{"compound": "Ir", "space_group": "Fm-3m", "system": "fluorine atoms randomly occupying iridium lattice sites, 5.8 for every 100 atomic sites of the perfect crystal", "method": "GGA-PBEsol", "remark": "many defects may have changed form on relaxing", "RMS atomic displacement from lattice sites [angstrom]": 0.17, "maximum principal strain relative to the perfect crystal at equal volume, in any cell, ±2 percentage points [%]": 0.2}
{"compound": "intermetallic Al2Ti", "space_group": "Cmmm", "system": "titanium atoms randomly occupying aluminum lattice sites, defect site fraction 6.2/100 overall, 9% on Al sites, spin-polarized with FM initial guess", "method": "GGA-PBEsol", "remark": "relaxed without spin", "RMS atomic displacement from lattice sites [angstrom]": 0.04, "maximum principal strain relative to the perfect crystal at equal volume, in any cell, ±2 percentage points [%]": 0.8}
{"compound": "Mo", "space_group": "Im-3m", "system": "randomly placed Pt atoms on Mo sites, 12.0 per 100 lattice sites", "method": "GGA-PBEsol", "RMS atomic displacement from lattice sites [angstrom]": 0.11, "maximum principal strain relative to the perfect crystal at equal volume, in any cell, ±2 percentage points [%]": 0.5}